{"compound": "SnGeSi₈C₁₀", "space_group": "Pm", "system": "[001], [010] shear strain component = +1.8%", "method": "HSE06@PBE", "theoretical smallest valence-to-conduction band gap at the same k-point [eV]": 2.014}